crystal; case; method; remark; quadrupole coupling C_Q of ¹⁷O [MHz]
low-density non-crystalline InGaZnO4 (mass density 5.24 g/cm³); "O atom (bonded to 1 In and 2 Ga; 3.25 Å from the defect) at interstitial H (charge +1; as a hydroxyl; nearest metals Ga at 2.3 Å, Zn at 2.6 Å, Zn at 2.8 Å, Ga at 3.3 Å and In at 3.5 Å)"; HSE06 on r²SCAN geometries; "such values missed their lab check; a learned potential made the glass"; 4.61